Calculated properties

rutile SnO₂, F–Ga defect pair (FO–GaSn), charge +1, spin 1/2, about Cs symmetry, nucleus: Sn with 6 O at 2.05 to 2.10 Å, 4.71 Å from the atom with the most spin, mean of 2 alike / r2SCAN on HSE06 geometries (remark: the isotropic part lacks core polarization) / Fermi contact term of the ¹¹⁹Sn hyperfine interaction 36.4 MHz / axial component b of the tin-119 hyperfine tensor (A∥ = A_iso + 2b) -0.93 MHz
MFM capacitor at 0 V (ferroelectric: tetragonal P4mm BaTiO₃ (001), both electrodes: Pt (001)), 17 cation planes thick, ending in TiO2, fcc Pt strained to fit the film, abrupt single-domain model, with Hf in place of all the outermost cations at its top interface, polarized toward the top interface, reached by spontaneous reversal from the opposite polarity / PBEsol on r2SCAN+rVV10 geometries (remark: not checked against measurements; a band edge may be pinned at the Fermi level) / normal component of the electric field within the film (negative if directed against the polarisation) 0.3 MV/cm
a single Fe adatom on Pt(100) / r2SCAN+rVV10 (remark: this method missed its lab check on barriers) / lowest hopping diffusion barrier 1.295 eV / energy barrier for the exchange mechanism with a surface atom 0.682 eV
gaseous Se(iPr)2, name: diisopropylselenium / binary-encounter-Bethe (BEB) theory on G0W0 levels//ωB97X-D3(BJ) (remark: not checked against measurements) / total electron impact ionisation cross-section at 10 eV 0.610 Å² / total electron impact ionisation cross-section at 12 eV 1.58 Å² / total electron impact ionisation cross-section at 15 eV 4.02 Å² / total electron impact ionisation cross-section at 20 eV 9.26 Å² / total electron impact ionisation cross-section at 30 eV 16.6 Å² / total electron impact ionisation cross-section at 50 eV 22.0 Å²
GaEt3 adsorbed on bare β-Si3N4(0001), coverage 0.67 per nm², reacted: split into GaC2H5 (on N) and 2 × C2H5 (on Si), 2 Ga-C bonds opened / rev-vdW-DF2//r2SCAN+rVV10 (remark: not checked against measurements; the surface is metastable, as it has a lower form; other products may be lower) / adsorption energy of the reacted state relative to the gas-phase molecule (negative if exothermic) -5.22 eV
m-HfO₂, Mg–S defect pair (MgHf–SO), charge -1, spin 1/2, on the O site with 3 Hf at a mean 2.08 Å, about C1 symmetry / DD-PBE0 on HSE06 geometries (remark: this charge is never the stable one) / total spin population on the Hf atoms 0.04 electrons / total spin population on the Mg atoms 0.01 electrons / total spin population on the O atoms 0.46 electrons / total spin population on the S atoms 0.49 electrons
clean GaN(10-10), reaction NH3(g) → NH2* + H* (dissociative adsorption; NH2 goes to the B atom and H to the N atom) at two bonded surface atoms (bare B and bare N), 1.32 nm² cell / transition-state theory on r2SCAN+rVV10 (remark: this method missed its lab check on barriers; a higher saddle may lie on the way; the adsorbed state is at another site) / log10 of the surface reaction rate constant in s⁻¹, starting from the adsorbed state, at 700 °C 4.4 / log10 of the surface reaction rate constant in s⁻¹, starting from the adsorbed state, at 900 °C 5.9 / log10 of the surface reaction rate constant in s⁻¹, starting from the adsorbed state, at 1100 °C 7.0
α-cristobalite SiO2(101) with 2.4 OSiMe3 and 2.4 OH per nm², one impact of a neutral 25 eV Ar atom, incident along the normal, on a line that passes 1.79 Å from H 0.4 Å above the top and 1.19 Å from H 0.1 Å below the top, slab at 0 K, depths below the host's highest atom, negative above it / r2SCAN molecular dynamics (remark: one trajectory, not a mean) / shortest projectile–atom distance in the 368.7 fs snapshot 2.90 Å
diamond cubic Si, Au–Sb defect pair (AuSi–SbSi), charge -1, spin 1/2, about Cs symmetry, nucleus: Sb with 3 Si at 2.53 Å and 1 Au at 2.64 Å, part of the defect, 2.64 Å from the atom with the most spin / DD-PBE0 on HSE06 geometries (remark: the isotropic part lacks core polarization) / A_iso(¹²¹Sb) -78.3 MHz / ¹²¹Sb dipolar hyperfine coupling T (A∥ = a_iso + 2T) -1.54 MHz
unsupported ultrathin film of rutile-phase TiO₂ (P42/mnm) consisting of 10 cation planes parallel to (001), 2×2 cell, with 2 × (O replaced by 2 Cl) on each face per 84 Å² cell / PBEsol on r2SCAN+rVV10 geometries (remark: not checked against measurements; these methods wrongly put other TiO2 phases below rutile) / energy with respect to rutile-structured (P42/mnm) bulk and isolated gas-phase HCl and H₂O at 0 K 192.3 meV per cation
bare monoclinic ZrO2(-111), ordered monolayer of the carboxylic acid C13H10O2 (R-COOH → RCOO* + H*, R = biphenyl-4-yl, H* on a surface anion), 2.25 molecules per nm², 1 per cell / rev-vdW-DF2 (remark: this kind of calculation missed its lab check) / monolayer height, measured from the uncoated surface's highest atom to the molecules' highest atom with H omitted 6.2 Å
the reaction Ir(hfac)(CO)2* → Ir(hfac)(CO)* + CO* on Ir(111) precovered with 1.2 hfac per nm², 1.61 nm² cell, hfac: hexafluoroacetylacetonate / rev-vdW-DF2 / breaking Ir-C bond distance at the TS 2.94 Å / imaginary frequency of the transition state (magnitude, rigid slab) 172 1/cm / q_Bader(ads) at the TS -0.56 e / zero-point energy correction to the forward activation energy -0.05 eV
amorphous GeS2, reaction Ge-S + NH3 → Ge-NH2 + H-S of one molecule with one Ge-S bond, at one 2.21 Å bond picked as typical, with the attacked Ge bonded to 4 S, and the leaving S to 2 Ge at an angle of 99° to the bond, in the product / r2SCAN+rVV10 (remark: a learned potential made the glass) / attacked-Ge Bader charge 1.61 e / Bader effective charge of the departing S atom -0.35 e / Bader effective charge of the N atom originating from the molecule -1.34 e / Bader charge on the transferred H atom 0.01 e
aqueous-phase oxidation of the Ge-Ge bond of GeH(OH)₂-GeH₃ (Ge cluster model) by H₂O₂ + HF, 3 further explicit waters, etchant at 1 mol/L, its parts already together, an alternative to the lowest path found, multistep oxidation / LC-ωPBE-D3(BJ)/SMD//B3LYP-D4 (remark: this method missed its lab check; ωB97M-V's barriers for Ge and SiGe are far above those from measured etch rates) / largest free energy barrier at 25 °C measured from the reactants or any preceding minimum 146.9 kJ mol⁻¹
gaseous POBr2, name: dibromooxophosphorus / G0W0@ωB97X-D3(BJ)//ωB97X-D3(BJ) (remark: not checked against measurements) / EB of occupied level 7 (numbered from the HOMO, degenerate levels grouped) 12.3 eV / EB of occupied level 8 (numbered from the HOMO, degenerate levels grouped) 12.5 eV / EB of occupied level 9 (numbered from the HOMO, degenerate levels grouped) 12.5 eV / EB of occupied level 10 (numbered from the HOMO, degenerate levels grouped) 13.8 eV / EB of occupied level 11 (numbered from the HOMO, degenerate levels grouped) 14.5 eV / EB of occupied level 12 (numbered from the HOMO, degenerate levels grouped) 14.6 eV
monoclinic Ga₂O₃, Be–vacancy defect pair (BeGa–VO), on the Ga site with 4 O neighbours at a mean 1.84 Å and the O site with 3 Ga neighbours at a mean 1.91 Å, net spin 1 μB at charge 0 and 0 μB at charge -1, in a metastable form at charge -1 / HISS (remark: one charge is never the lowest (negative U); the host also self-traps holes; from an extrapolated curve; such barriers missed their lab check, and real ones can be far lower) / non-radiative hole-capture barrier by Marcus theory, starting from charge state -1 0.90 eV
Ge(100)-2×1 surface saturated with H–Ge–Ge–OH dimers, all oriented the same way within a row, surface O atom (bonded to Ge, and to Zr of the adsorbate; level with the adsorbate-free surface's top heavy atom) beside the adsorbed product of the step O-H* + Zr(NMe2)4 → O-Zr(NMe2)3* + HNMe2, coverage 0.78 per nm² / r2SCAN on r2SCAN+rVV10 geometries (remark: the product may have lower forms) / Bader charge on O in the ground state -1.28 e / Bader charge on O in the core-hole state, including the charge of the hole -0.78 e
4H-SiC, Al–Al defect pair (AlSi–AlSi), 4H polytype, charge -1, spin 1/2, on the hexagonal site of Si and the hexagonal site of Si, about Cs symmetry / r2SCAN on HSE06 geometries / total spin population on the Al atoms 0.05 electrons / total spin population on the C atoms 0.94 electrons / total spin population on the Si atoms 0.01 electrons
near-interface Ge dangling bond backed by three Ge, GeO₂ on Ge(110), 0.7 Å into the Ge from interface 2, Fermi level at the VBM of Ge, against H2 molecules / HSE06 (remark: one site in one model; not checked against measurements) / defect formation energy from the H-passivated site, charge state +1 1.00 eV / defect formation energy from the H-passivated site, charge state 0 0.77 eV / defect formation energy from the H-passivated site, charge state -1 0.91 eV
bare Co(0001), surface Co atom (bonded to 9 Co, and to N of the adsorbate; 0.2 Å above the adsorbate-free surface's top heavy atom; one of 3 alike) beside adsorbed atomic N, coverage 1.19 per nm² / RPBE ΔSCF on r2SCAN+rVV10 geometries (remark: its calibration, in a metal, may not carry over; about the mean of a spin-split line) / EB(Co 2p3/2) (EF = 0, calibrated to one experimental line) 778.34 eV
complex formed between Ti(CH₃)Cl₃ and SiH₃ prior to the gas-phase abstraction yielding Ti(CH₃)Cl₂ and SiH₃Cl, doublet / PBE0-D3(BJ)//ωB97X-D3(BJ) (remark: not checked against measurements) / ΔH(298 K) relative to separated reactants -20.6 kJ mol⁻¹
Zn diffusion along the coincidence interface of Mo(001) with TiN(001), matched at 8:9 surface cells, rotated by 45°, TiN strained by -0.7% and -0.7% / r2SCAN (remark: this method missed its lab check; an idealized interface) / ΔE_sub of Zn relative to the most stable Zn state there 0.00 eV
amorphous InGaZnO4 of low density (5.53 g/cm³), O atom (of those within 4 Å) whose 1s level changes most at interstitial H (charge -1) / LAK on r2SCAN geometries (remark: such values missed their lab check; a learned potential made the glass; some sites include a lasting rearrangement of the glass; most sites probably have a lower form) / average absolute ¹⁷O quadrupole coupling constant C_Q for 32 sites 3.44 MHz / minimum absolute nuclear quadrupole coupling constant C_Q of oxygen-17 among 32 sites 0.52 MHz / greatest magnitude of C_Q = e²qQ/h for ¹⁷O among 32 sites 5.91 MHz / 1σ dispersion in the magnitude of C_Q (e²qQ/h) for ¹⁷O over 32 sites 1.30 MHz
amorphous In-Ga-Zn oxide (In:Ga:Zn = 1:1:2), Zn atom (with a share of the trapped electrons; neighbours O at 1.90, 2.02 and 2.09 Å; nearest metal Ga at 2.46 Å; 1.81 Å from the defect) at an O vacancy with one H 2.1 Å away (charge -1; as H on metal; the missing O was bonded to 1 Ga and 3 Zn; the metals nearest to the vacant site are Ga at 1.5 Å, Zn at 1.7 Å, Zn at 1.8 Å, Zn at 2.0 Å and Zn at 3.3 Å) / r2SCAN ΔSCF (remark: not checked against measurements; a learned potential made the glass; it may ionize in a larger cell; metals trap two of the electrons, and in HSE06 such forms are almost never as stable as charge +1; without the cell's charged background, about 0.2 eV higher per unit of positive charge) / EB(Zn 2p) − ⟨EB(Zn 2p, defect-free film)⟩ -0.01 eV
Si–Si bond scission by OH⁻ in water for the silicon model cluster SiF₃–SiH₂SiH₃, 3 further explicit waters, etchant at 1 mol/L, associative path / B3LYP-D4/C-PCM (remark: this method missed its lab check) / Gibbs energy change at 25 °C on going from the structure at the foot of the ωB97M-V barrier to the one at its top 79.7 kJ mol⁻¹
gaseous WF5(NEtMe), name: (ethylmethylamido)pentafluorotungsten / G0W0@ωB97X-D3(BJ)//ωB97X-D3(BJ) (remark: not checked against measurements) / EB of occupied level 7 (numbered from the HOMO, degenerate levels grouped) 14.7 eV / EB of occupied level 8 (numbered from the HOMO, degenerate levels grouped) 14.8 eV / EB of occupied level 9 (numbered from the HOMO, degenerate levels grouped) 15.0 eV / EB of occupied level 10 (numbered from the HOMO, degenerate levels grouped) 15.1 eV / EB of occupied level 11 (numbered from the HOMO, degenerate levels grouped) 15.4 eV / EB of occupied level 12 (numbered from the HOMO, degenerate levels grouped) 15.6 eV
amorphous In-Ga oxide (In:Ga = 1:5), O atom (bonded to 2 In and 2 Ga; 3.24 Å from the defect) at interstitial H (charge -1; as H on metal; nearest metals Ga at 1.6 Å, Ga at 2.1 Å, In at 2.9 Å, Ga at 3.0 Å and Ga at 3.0 Å) / HSE06 on r2SCAN geometries (remark: such values missed their lab check; a learned potential made the glass; usually not the lowest form at this charge) / ¹⁷O quadrupole coupling C_Q (eQV_zz/h) 1.61 MHz
reactant complex of the gas-phase oxidative addition Pt(acac)2 + CH3OH → PtH(CH3O)(acac)2, singlet; acac: acetylacetonate / r2SCAN-D4//ωB97X-D3(BJ) (remark: not checked against measurements) / ΔH(298 K) relative to separated reactants -29.3 kJ mol⁻¹
bare InP(110), band of the rock of CH3 bonded to Si (mixed with the antisymmetric Si-C stretch of CH3 bonded to Si; the 4th highest in wavenumber of 4 such; 2 modes per cell) at the reacting site after the step SiMe3(NMe2) → SiMe3* + NMe2*, 1.5 nm² cell / PBEsol (remark: not checked against measurements; the product may have lower forms) / IR intensity per cell with the field normal to the surface 0.1 km/mol
AlI₂* + CuI* -> AlI₃* + Cu* on Al/Cu-terminated η2 CuAl (001) (lattice parameters b < c < a) / harmonic transition-state theory on RPBE//rev-vdW-DF2 (remark: a lower path, on which other bonds change too, may exist) / log10 k_fwd (s⁻¹ per site, unit coverages) at 200 °C 3.3 / log10 k_fwd (s⁻¹ per site, unit coverages) at 300 °C 4.9 / log10 k_fwd (s⁻¹ per site, unit coverages) at 400 °C 6.0 / log10 of the site-normalized backward rate constant in s⁻¹ at unit coverages, 300 °C 8.0
bulk GaP (F-43m) in which Ge substitutes for 6.25% of the P (N_Ge = 1.5×10²¹ cm⁻³), periodic array of neutral dopants, at the undoped r2SCAN lattice, no spin-orbit coupling / HSE06 on r2SCAN geometries (remark: not checked against measurements) / impurity scattering potential for holes (rms matrix element times cell volume) at q = 0.81 Å⁻¹ and 0.29 eV from the valence band edge 150 eV Å³
CH₂ on Co/Si-terminated CoSi(100) with 6.8 preadsorbed CH₃ per nm², 1.17 nm² cell / optB88-vdW//rev-vdW-DF2 (remark: the same calculation in rev-vdW-DF2 missed its lab check on clean surfaces; the layer rearranges into a higher form than its reference, and a lower one may exist) / formation energy relative to CH₄(g) and H₂(g) 1.44 eV / change in adsorbate binding energy from the clean surface (positive = weakened, negative = strengthened) 0.61 eV